Relaxed structures from a DFT study of Pd on Ge's site in Ge (Fd-3m)

They can include metastable forms and reference structures, such as a clean host or a free molecule. Learned potentials proposed many of the starting structures, and made any amorphous part.

A periodic cell (Ge215Pd, charge -2), relaxed in HSE06:
216
Lattice="-16.9712 0.0001 0 -0.0001 16.9732 0 0 0 -16.9735" pbc="T T T"
Ge -2.151 9.164 -16.49
Ge -16.233 12.054 -16.49
Ge -16.266 0.706 -16.266
Ge -10.592 0.722 -16.263
Ge -4.95 0.711 -16.264
Ge -13.435 3.533 -16.264
Ge -7.793 3.522 -16.263
Ge -2.119 3.538 -16.266
Ge -5.008 6.307 -16.258
Ge -16.254 6.363 -16.263
Ge -10.604 6.365 -16.264
Ge -13.434 9.184 -16.263
Ge -7.777 9.196 -16.266
Ge -10.608 12.021 -16.266
Ge -4.952 12.033 -16.263
Ge -13.377 14.91 -16.258
Ge -7.782 14.852 -16.264
Ge -2.132 14.853 -16.263
Ge -0.76 7.819 -14.947
Ge -3.496 10.555 -14.947
Ge -14.89 10.661 -14.947
Ge -0.654 13.397 -14.947
Ge -12.023 2.12 -14.848
Ge -6.362 2.124 -14.848
Ge -0.707 2.122 -14.847
Ge -14.856 4.943 -14.847
Ge -3.539 4.947 -14.848
Ge -9.191 4.953 -14.848
Ge -12.014 7.786 -14.847
Ge -6.367 7.776 -14.848
Ge -9.193 10.608 -14.847
Ge -12.018 13.441 -14.848
Ge -6.372 13.431 -14.847
Ge -14.846 16.27 -14.848
Ge -9.195 16.264 -14.848
Ge -3.53 16.273 -14.847
Ge -2.106 6.383 -13.468
Ge -16.284 9.214 -13.525
Ge -4.932 9.209 -13.468
Ge -13.454 12.008 -13.468
Ge -2.102 12.003 -13.525
Ge -16.279 14.834 -13.468
Ge -13.439 0.71 -13.429
Ge -7.775 0.704 -13.436
Ge -2.122 0.712 -13.426
Ge -16.264 3.532 -13.426
Ge -10.611 3.54 -13.436
Ge -4.946 3.534 -13.429
Ge -13.44 6.369 -13.442
Ge -7.781 6.369 -13.429
Ge -10.603 9.194 -13.426
Ge -7.783 12.023 -13.426
Ge -10.605 14.848 -13.429
Ge -4.946 14.848 -13.442
Ge -14.877 7.806 -12.069
Ge -0.707 10.608 -12.065
Ge -3.509 13.41 -12.069
Ge -14.852 2.118 -12.009
Ge -9.193 2.122 -12.026
Ge -3.534 2.125 -12.009
Ge -12.027 4.956 -12.023
Ge -6.36 4.955 -12.019
Ge -0.714 4.961 -12.032
Ge -9.189 7.782 -12.009
Ge -3.53 7.785 -12.045
Ge -12.032 10.615 -12.032
Ge -6.354 10.601 -12.032
Ge -14.856 13.431 -12.045
Ge -9.196 13.435 -12.009
Ge -12.026 16.262 -12.019
Ge -6.359 16.261 -12.023
Ge -0.7 16.256 -12.032
Ge -16.267 0.696 -10.602
Ge -10.608 0.707 -10.61
Ge -4.947 0.701 -10.604
Ge -13.438 3.542 -10.604
Ge -7.778 3.537 -10.61
Ge -2.119 3.547 -10.602
Ge -16.268 6.385 -10.626
Ge -10.613 6.368 -10.604
Ge -4.939 6.376 -10.614
Ge -13.455 9.198 -10.627
Ge -7.767 9.197 -10.602
Ge -2.114 9.201 -10.627
Ge -16.271 12.016 -10.627
Ge -10.618 12.02 -10.602
Ge -4.931 12.019 -10.627
Ge -13.447 14.84 -10.615
Ge -7.772 14.849 -10.604
Ge -2.118 14.832 -10.627
Ge -12.022 2.122 -9.194
Ge -6.363 2.122 -9.194
Ge -0.707 2.122 -9.195
Ge -14.856 4.968 -9.202
Ge -9.193 4.952 -9.194
Ge -3.529 4.968 -9.187
Ge -12.039 7.786 -9.202
Ge -6.347 7.786 -9.187
Ge -0.707 7.792 -9.195
Ge -14.862 10.608 -9.195
Ge -9.193 10.608 -9.195
Ge -3.524 10.608 -9.195
Ge -12.039 13.431 -9.187
Ge -6.347 13.431 -9.202
Ge -0.707 13.425 -9.195
Ge -14.856 16.249 -9.187
Ge -3.529 16.249 -9.202
Ge -9.193 16.265 -9.195
Ge -13.438 0.701 -7.785
Ge -7.778 0.707 -7.779
Ge -2.119 0.696 -7.787
Ge -16.267 3.547 -7.787
Ge -10.608 3.537 -7.779
Ge -4.947 3.542 -7.785
Ge -13.447 6.376 -7.775
Ge -7.772 6.368 -7.785
Ge -2.117 6.385 -7.763
Ge -16.271 9.201 -7.762
Ge -10.618 9.197 -7.787
Ge -4.93 9.198 -7.763
Ge -13.455 12.019 -7.763
Ge -7.767 12.02 -7.787
Ge -2.114 12.016 -7.762
Ge -16.268 14.832 -7.763
Ge -10.613 14.849 -7.785
Ge -4.939 14.841 -7.775
Ge -14.852 2.125 -6.38
Ge -9.193 2.122 -6.363
Ge -3.534 2.118 -6.38
Ge -12.026 4.955 -6.37
Ge -6.359 4.956 -6.366
Ge -0.7 4.961 -6.358
Ge -9.196 7.782 -6.38
Ge -12.032 10.601 -6.357
Ge -6.354 10.616 -6.358
Ge -9.189 13.435 -6.38
Ge -12.027 16.261 -6.367
Ge -6.36 16.262 -6.37
Ge -0.714 16.256 -6.357
Ge -14.856 7.785 -6.344
Ge -3.509 7.806 -6.32
Ge -0.707 10.608 -6.324
Ge -14.877 13.41 -6.32
Ge -3.53 13.432 -6.344
Ge -16.264 0.712 -4.963
Ge -10.611 0.703 -4.953
Ge -4.947 0.71 -4.96
Ge -13.439 3.534 -4.96
Ge -7.774 3.54 -4.953
Ge -2.122 3.532 -4.963
Ge -10.605 6.369 -4.96
Ge -7.783 9.194 -4.963
Ge -10.603 12.023 -4.963
Ge -7.781 14.848 -4.96
Ge -16.279 6.383 -4.921
Ge -4.946 6.369 -4.947
Ge -13.453 9.209 -4.921
Ge -2.102 9.214 -4.864
Ge -16.284 12.003 -4.864
Ge -4.932 12.008 -4.921
Ge -13.44 14.847 -4.947
Ge -2.107 14.834 -4.921
Ge -12.023 2.123 -3.541
Ge -6.362 2.12 -3.541
Ge -0.707 2.122 -3.542
Ge -14.846 4.947 -3.541
Ge -3.529 4.944 -3.542
Ge -9.194 4.953 -3.541
Ge -12.018 7.776 -3.541
Ge -6.371 7.786 -3.542
Ge -9.193 10.608 -3.542
Ge -12.014 13.431 -3.542
Ge -6.368 13.441 -3.541
Ge -14.856 16.273 -3.542
Ge -9.191 16.264 -3.541
Ge -3.54 16.27 -3.541
Ge -0.654 7.819 -3.443
Ge -14.89 10.555 -3.442
Ge -3.496 10.662 -3.443
Ge -0.761 13.397 -3.442
Ge -13.435 0.71 -2.125
Ge -7.793 0.722 -2.126
Ge -2.12 0.706 -2.123
Ge -16.266 3.537 -2.123
Ge -10.592 3.521 -2.126
Ge -4.95 3.534 -2.125
Ge -13.377 6.307 -2.131
Ge -7.781 6.365 -2.125
Ge -2.131 6.364 -2.126
Ge -10.608 9.196 -2.123
Ge -4.951 9.184 -2.126
Ge -13.434 12.033 -2.126
Ge -7.777 12.021 -2.123
Ge -16.254 14.853 -2.126
Ge -10.604 14.852 -2.125
Ge -5.008 14.91 -2.131
Ge -16.233 9.162 -1.899
Ge -2.153 12.054 -1.899
Ge -14.852 2.122 -0.708
Ge -9.193 2.122 -0.708
Ge -3.534 2.122 -0.708
Ge -11.988 4.917 -0.703
Ge -6.397 4.918 -0.712
Ge -0.707 4.955 -0.708
Ge -14.759 7.689 -0.708
Ge -3.625 7.69 -0.707
Ge -9.193 7.781 -0.708
Ge -12.026 10.608 -0.708
Ge -6.359 10.609 -0.708
Pd -0.707 10.609 -0.71
Ge -9.193 13.435 -0.708
Ge -14.76 13.527 -0.708
Ge -3.626 13.528 -0.708
Ge -11.988 16.299 -0.712
Ge -6.398 16.3 -0.703
Ge -0.707 16.261 -0.708

A periodic cell (Ge215Pd, charge -1, net moment 1 μB), relaxed in HSE06:
216
Lattice="-16.9712 0.0001 0 -0.0001 16.9732 0 0 0 -16.9735" pbc="T T T"
Ge -2.225 9.099 -16.448
Ge -16.161 12.118 -16.448
Ge -16.263 0.709 -16.267
Ge -10.588 0.727 -16.261
Ge -4.946 0.705 -16.265
Ge -13.439 3.539 -16.265
Ge -7.798 3.516 -16.261
Ge -2.122 3.535 -16.267
Ge -5.025 6.29 -16.251
Ge -16.268 6.369 -16.264
Ge -10.608 6.368 -16.265
Ge -13.436 9.198 -16.263
Ge -7.78 9.193 -16.266
Ge -10.605 12.024 -16.266
Ge -4.949 12.019 -16.263
Ge -7.777 14.849 -16.265
Ge -2.117 14.848 -16.264
Ge -13.36 14.927 -16.251
Ge -14.857 4.951 -14.852
Ge -12.02 7.786 -14.851
Ge -0.761 7.807 -14.925
Ge -3.514 10.556 -14.92
Ge -14.871 10.661 -14.92
Ge -6.365 13.431 -14.851
Ge -0.653 13.41 -14.924
Ge -3.528 16.266 -14.852
Ge -12.022 2.126 -14.85
Ge -6.363 2.118 -14.85
Ge -0.707 2.122 -14.85
Ge -3.543 4.94 -14.847
Ge -9.196 4.951 -14.85
Ge -6.376 7.772 -14.847
Ge -9.193 10.609 -14.85
Ge -12.01 13.445 -14.847
Ge -14.843 16.277 -14.847
Ge -9.189 16.266 -14.85
Ge -2.12 6.374 -13.456
Ge -16.287 9.218 -13.515
Ge -4.945 9.195 -13.453
Ge -13.441 12.022 -13.453
Ge -2.098 11.999 -13.515
Ge -16.265 14.844 -13.456
Ge -13.436 0.716 -13.428
Ge -7.773 0.703 -13.434
Ge -2.119 0.707 -13.433
Ge -16.266 3.537 -13.433
Ge -10.612 3.541 -13.434
Ge -4.949 3.528 -13.428
Ge -13.441 6.371 -13.444
Ge -7.787 6.365 -13.428
Ge -10.607 9.196 -13.432
Ge -7.778 12.021 -13.432
Ge -4.944 14.846 -13.444
Ge -10.598 14.852 -13.428
Ge -14.875 7.805 -12.068
Ge -0.707 10.609 -12.054
Ge -3.51 13.412 -12.068
Ge -14.851 2.127 -12.013
Ge -9.193 2.122 -12.026
Ge -3.534 2.117 -12.014
Ge -12.029 4.958 -12.022
Ge -6.364 4.951 -12.02
Ge -0.714 4.956 -12.028
Ge -9.197 7.781 -12.013
Ge -3.536 7.78 -12.034
Ge -12.025 10.616 -12.027
Ge -6.36 10.602 -12.027
Ge -14.85 13.438 -12.034
Ge -9.188 13.436 -12.013
Ge -12.022 16.266 -12.02
Ge -6.357 16.259 -12.022
Ge -0.7 16.261 -12.028
Ge -16.264 0.706 -10.603
Ge -10.606 0.709 -10.609
Ge -4.946 0.698 -10.603
Ge -13.439 3.546 -10.603
Ge -7.78 3.535 -10.609
Ge -2.121 3.539 -10.604
Ge -16.269 6.384 -10.628
Ge -10.616 6.369 -10.603
Ge -4.947 6.368 -10.61
Ge -13.454 9.199 -10.628
Ge -7.777 9.194 -10.603
Ge -2.117 9.198 -10.624
Ge -16.268 12.019 -10.624
Ge -10.609 12.023 -10.602
Ge -4.931 12.018 -10.628
Ge -13.439 14.849 -10.61
Ge -7.769 14.848 -10.603
Ge -2.116 14.833 -10.628
Ge -12.022 2.125 -9.195
Ge -6.363 2.119 -9.195
Ge -0.707 2.122 -9.187
Ge -14.858 4.97 -9.201
Ge -9.196 4.952 -9.195
Ge -3.533 4.956 -9.189
Ge -12.041 7.788 -9.201
Ge -6.358 7.782 -9.189
Ge -0.708 7.788 -9.197
Ge -14.859 10.61 -9.197
Ge -9.193 10.609 -9.187
Ge -3.527 10.607 -9.197
Ge -12.027 13.435 -9.189
Ge -6.344 13.43 -9.201
Ge -0.706 13.429 -9.197
Ge -3.528 16.247 -9.201
Ge -14.852 16.261 -9.189
Ge -9.19 16.265 -9.195
Ge -13.436 0.709 -7.782
Ge -7.776 0.705 -7.778
Ge -2.118 0.69 -7.781
Ge -10.609 3.538 -7.778
Ge -4.949 3.535 -7.782
Ge -16.268 3.554 -7.781
Ge -13.449 6.378 -7.773
Ge -7.779 6.366 -7.782
Ge -2.12 6.375 -7.774
Ge -16.271 9.201 -7.771
Ge -10.625 9.198 -7.781
Ge -4.939 9.196 -7.774
Ge -13.446 12.022 -7.774
Ge -7.76 12.02 -7.781
Ge -2.115 12.016 -7.771
Ge -16.266 14.842 -7.774
Ge -4.937 14.839 -7.773
Ge -10.606 14.852 -7.782
Ge -14.851 2.132 -6.376
Ge -9.193 2.122 -6.365
Ge -3.534 2.111 -6.376
Ge -12.028 4.957 -6.369
Ge -6.365 4.95 -6.367
Ge -0.707 4.967 -6.352
Ge -9.203 7.781 -6.377
Ge -12.036 10.609 -6.353
Ge -6.349 10.608 -6.353
Ge -9.182 13.436 -6.377
Ge -12.021 16.267 -6.367
Ge -6.357 16.26 -6.369
Ge -0.707 16.25 -6.352
Ge -14.861 7.791 -6.345
Ge -3.525 7.79 -6.347
Ge -0.707 10.608 -6.339
Ge -14.86 13.427 -6.347
Ge -3.525 13.427 -6.345
Ge -16.262 0.716 -4.963
Ge -10.607 0.708 -4.95
Ge -4.945 0.701 -4.955
Ge -13.44 3.543 -4.955
Ge -7.778 3.536 -4.95
Ge -2.123 3.528 -4.963
Ge -10.613 6.37 -4.955
Ge -4.951 6.364 -4.953
Ge -7.787 9.192 -4.963
Ge -10.598 12.025 -4.963
Ge -7.772 14.847 -4.955
Ge -13.435 14.853 -4.953
Ge -16.279 6.391 -4.916
Ge -13.459 9.209 -4.918
Ge -2.117 9.198 -4.909
Ge -16.268 12.019 -4.909
Ge -4.926 12.008 -4.918
Ge -2.106 14.826 -4.916
Ge -12.024 2.128 -3.541
Ge -6.362 2.115 -3.541
Ge -0.707 2.122 -3.541
Ge -3.537 4.937 -3.549
Ge -14.853 4.956 -3.534
Ge -9.2 4.952 -3.541
Ge -12.026 7.783 -3.535
Ge -6.38 7.778 -3.549
Ge -0.694 7.824 -3.461
Ge -14.889 10.597 -3.464
Ge -9.193 10.609 -3.541
Ge -3.496 10.621 -3.464
Ge -12.006 13.44 -3.549
Ge -6.359 13.434 -3.535
Ge -0.72 13.393 -3.461
Ge -14.849 16.28 -3.549
Ge -9.186 16.265 -3.541
Ge -3.532 16.261 -3.534
Ge -13.433 0.714 -2.125
Ge -7.778 0.708 -2.123
Ge -2.117 0.706 -2.123
Ge -16.268 3.538 -2.123
Ge -10.607 3.536 -2.123
Ge -4.953 3.529 -2.125
Ge -13.43 6.36 -2.121
Ge -7.786 6.362 -2.125
Ge -2.139 6.353 -2.129
Ge -10.608 9.198 -2.123
Ge -4.965 9.175 -2.13
Ge -13.421 12.042 -2.13
Ge -7.777 12.019 -2.123
Ge -16.246 14.864 -2.129
Ge -10.599 14.855 -2.125
Ge -4.956 14.857 -2.121
Ge -16.321 9.258 -1.959
Ge -2.063 11.959 -1.959
Ge -14.851 2.125 -0.709
Ge -9.193 2.122 -0.711
Ge -3.534 2.119 -0.709
Ge -12.018 4.948 -0.705
Ge -6.407 4.908 -0.715
Ge -0.712 4.953 -0.708
Ge -3.66 7.656 -0.724
Ge -14.841 7.772 -0.701
Ge -9.195 7.78 -0.709
Ge -12.023 10.613 -0.708
Ge -6.362 10.604 -0.708
Ge -9.19 13.437 -0.709
Ge -3.544 13.445 -0.701
Ge -14.726 13.56 -0.723
Ge -11.979 16.309 -0.714
Ge -6.367 16.269 -0.705
Ge -0.702 16.264 -0.708
Pd -0.707 10.608 -0.486

A periodic cell (Ge215Pd), relaxed in HSE06:
216
Lattice="-16.9712 0.0001 0 -0.0001 16.9732 0 0 0 -16.9735" pbc="T T T"
Ge -16.267 0.702 -16.271
Ge -10.618 0.697 -16.27
Ge -4.945 0.7 -16.271
Ge -13.441 3.544 -16.271
Ge -7.768 3.547 -16.27
Ge -2.119 3.543 -16.271
Ge -16.276 6.4 -16.272
Ge -10.615 6.371 -16.271
Ge -4.899 6.416 -16.272
Ge -13.469 9.206 -16.272
Ge -7.772 9.197 -16.271
Ge -10.613 12.02 -16.271
Ge -4.917 12.012 -16.272
Ge -13.486 14.801 -16.272
Ge -7.771 14.847 -16.271
Ge -2.11 14.819 -16.272
Ge -2.016 9.303 -16.143
Ge -16.371 11.917 -16.143
Ge -12.022 2.125 -14.859
Ge -6.363 2.119 -14.859
Ge -0.707 2.122 -14.86
Ge -14.855 4.97 -14.866
Ge -9.196 4.952 -14.859
Ge -3.529 4.96 -14.855
Ge -12.04 7.785 -14.866
Ge -6.355 7.786 -14.855
Ge -9.193 10.609 -14.86
Ge -12.03 13.432 -14.855
Ge -6.346 13.433 -14.866
Ge -3.531 16.248 -14.866
Ge -14.856 16.258 -14.855
Ge -9.19 16.266 -14.859
Ge -0.696 7.768 -14.793
Ge -14.836 10.597 -14.792
Ge -3.55 10.621 -14.791
Ge -0.719 13.451 -14.792
Ge -2.12 0.7 -13.451
Ge -16.265 3.545 -13.451
Ge -10.615 9.195 -13.451
Ge -7.771 12.022 -13.451
Ge -13.434 0.706 -13.448
Ge -7.78 0.71 -13.441
Ge -10.605 3.535 -13.441
Ge -4.951 3.539 -13.448
Ge -13.437 6.367 -13.439
Ge -7.776 6.364 -13.448
Ge -2.129 6.35 -13.408
Ge -16.247 9.177 -13.389
Ge -4.966 9.187 -13.407
Ge -13.42 12.031 -13.408
Ge -2.139 12.041 -13.388
Ge -16.257 14.868 -13.408
Ge -10.609 14.853 -13.448
Ge -4.949 14.851 -13.438
Ge -14.85 2.127 -12.038
Ge -9.193 2.122 -12.024
Ge -3.536 2.118 -12.038
Ge -12.02 4.95 -12.028
Ge -6.367 4.949 -12.03
Ge -0.702 4.939 -12.013
Ge -14.833 7.764 -11.991
Ge -9.197 7.78 -12.038
Ge -3.541 7.775 -12.007
Ge -12.009 10.603 -12.012
Ge -6.377 10.614 -12.012
Ge -0.707 10.609 -12.007
Ge -14.845 13.443 -12.007
Ge -9.189 13.438 -12.038
Ge -3.552 13.454 -11.991
Ge -12.019 16.269 -12.03
Ge -6.366 16.268 -12.028
Ge -0.713 16.279 -12.012
Ge -16.261 0.721 -10.613
Ge -10.607 0.708 -10.609
Ge -4.951 0.712 -10.615
Ge -13.434 3.532 -10.616
Ge -7.778 3.537 -10.609
Ge -2.124 3.524 -10.613
Ge -16.261 6.351 -10.596
Ge -10.603 6.364 -10.616
Ge -4.959 6.357 -10.604
Ge -13.421 9.191 -10.596
Ge -7.791 9.192 -10.612
Ge -2.124 9.192 -10.6
Ge -16.262 12.026 -10.6
Ge -10.594 12.026 -10.612
Ge -4.965 12.027 -10.596
Ge -13.427 14.861 -10.604
Ge -7.783 14.854 -10.615
Ge -2.125 14.867 -10.596
Ge -12.022 2.122 -9.194
Ge -6.364 2.122 -9.194
Ge -0.707 2.122 -9.194
Ge -14.845 4.937 -9.188
Ge -3.54 4.937 -9.201
Ge -9.193 4.952 -9.194
Ge -12.007 7.775 -9.188
Ge -6.378 7.775 -9.201
Ge -0.707 7.773 -9.194
Ge -14.843 10.609 -9.194
Ge -9.193 10.609 -9.194
Ge -3.543 10.609 -9.194
Ge -12.007 13.442 -9.201
Ge -6.379 13.442 -9.188
Ge -0.707 13.445 -9.194
Ge -14.845 16.281 -9.201
Ge -9.193 16.266 -9.194
Ge -3.54 16.281 -9.188
Ge -13.434 0.712 -7.773
Ge -7.778 0.708 -7.78
Ge -2.124 0.72 -7.776
Ge -16.261 3.524 -7.776
Ge -10.607 3.537 -7.78
Ge -4.951 3.532 -7.773
Ge -13.427 6.357 -7.785
Ge -7.783 6.364 -7.773
Ge -2.125 6.351 -7.793
Ge -16.262 9.192 -7.789
Ge -10.594 9.192 -7.777
Ge -4.964 9.191 -7.793
Ge -13.421 12.027 -7.793
Ge -7.791 12.026 -7.776
Ge -2.124 12.026 -7.789
Ge -16.261 14.867 -7.793
Ge -10.603 14.854 -7.773
Ge -4.959 14.861 -7.785
Ge -14.85 2.118 -6.351
Ge -9.193 2.122 -6.365
Ge -3.536 2.126 -6.351
Ge -12.019 4.949 -6.359
Ge -6.366 4.95 -6.361
Ge -0.712 4.939 -6.377
Ge -14.844 7.775 -6.382
Ge -9.189 7.78 -6.351
Ge -3.552 7.764 -6.398
Ge -12.008 10.614 -6.377
Ge -6.377 10.603 -6.376
Ge -0.707 10.609 -6.382
Ge -9.197 13.438 -6.351
Ge -3.541 13.443 -6.381
Ge -14.833 13.454 -6.398
Ge -12.02 16.268 -6.361
Ge -6.367 16.269 -6.359
Ge -0.702 16.279 -6.376
Ge -16.256 6.35 -4.981
Ge -4.949 6.367 -4.95
Ge -13.419 9.187 -4.982
Ge -2.139 9.177 -5
Ge -16.247 12.041 -5
Ge -4.966 12.031 -4.981
Ge -13.437 14.851 -4.95
Ge -2.129 14.867 -4.98
Ge -16.265 0.7 -4.938
Ge -10.605 0.71 -4.947
Ge -4.951 0.705 -4.941
Ge -13.434 3.539 -4.941
Ge -7.78 3.535 -4.947
Ge -2.12 3.544 -4.938
Ge -10.609 6.364 -4.941
Ge -7.771 9.195 -4.938
Ge -10.615 12.022 -4.938
Ge -7.776 14.853 -4.941
Ge -0.718 7.767 -3.597
Ge -14.836 10.621 -3.598
Ge -3.549 10.597 -3.597
Ge -0.696 13.45 -3.596
Ge -12.022 2.119 -3.53
Ge -6.363 2.125 -3.53
Ge -0.707 2.122 -3.529
Ge -14.856 4.96 -3.534
Ge -9.19 4.952 -3.53
Ge -3.531 4.97 -3.523
Ge -12.03 7.786 -3.534
Ge -6.346 7.785 -3.523
Ge -9.193 10.609 -3.529
Ge -12.04 13.433 -3.523
Ge -6.355 13.431 -3.534
Ge -14.855 16.248 -3.523
Ge -9.196 16.266 -3.53
Ge -3.53 16.257 -3.534
Ge -16.37 9.302 -2.247
Ge -2.015 11.915 -2.245
Ge -13.441 0.7 -2.118
Ge -7.768 0.697 -2.118
Ge -2.119 0.701 -2.118
Ge -16.267 3.543 -2.118
Ge -10.618 3.547 -2.119
Ge -4.945 3.544 -2.118
Ge -13.486 6.416 -2.117
Ge -7.771 6.37 -2.118
Ge -2.11 6.399 -2.117
Ge -10.613 9.197 -2.118
Ge -4.917 9.205 -2.117
Ge -13.469 12.012 -2.117
Ge -7.772 12.02 -2.118
Ge -16.275 14.819 -2.117
Ge -10.615 14.847 -2.118
Ge -4.899 14.801 -2.116
Ge -14.853 2.122 -0.708
Ge -9.193 2.122 -0.708
Ge -3.533 2.122 -0.708
Ge -12.049 4.978 -0.713
Ge -6.337 4.978 -0.702
Ge -0.707 4.967 -0.708
Ge -9.193 7.783 -0.708
Ge -14.953 7.883 -0.74
Ge -3.433 7.883 -0.675
Ge -12.037 10.609 -0.708
Ge -6.348 10.609 -0.708
Pd -0.705 10.608 -0.708
Ge -14.953 13.335 -0.675
Ge -3.433 13.334 -0.74
Ge -9.193 13.435 -0.708
Ge -12.049 16.239 -0.702
Ge -6.337 16.239 -0.713
Ge -0.707 16.251 -0.708
